DFT results

Compound & Space group & Case & Method & Result \\
\hline
HfNbS6V & P3m1 & lattice parameters set to HfZrNbS6 values & PBE+D3(BJ) & net magnetic moment 0.12 μB/atom \\
CaO6PbTi2 & Pmm2 & lattice parameters set to BaCaTi2O6 values & r2SCAN & theoretical band gap 2.47 eV \\
HgMgS2 & P3m1 & - & SevenNet-l3i5+D3(BJ) (machine-learned potential) & shear modulus (Hill average) 14.81 GPa; Young's modulus (Hill average) 40.73 GPa; elastic constant C11 75.31 GPa; elastic constant C12 49.13 GPa; elastic constant C13 39.09 GPa; elastic constant C33 83.91 GPa \\
Zn3Zr & Pm-3m & - & SevenNet-0 (machine-learned potential) & formation energy -0.26 eV/atom \\